crystal & symmetry & theory & remark & energy of mixing from Ir3Co4 and Rh3Co4 in the Imm2 structure [meV/atom] \\
\hline
orthorhombic IrRh2Co4 & Imm2, No. 44 & HSE06 & doubtful: it includes the strain energy of another functional's geometry & 10.02 \\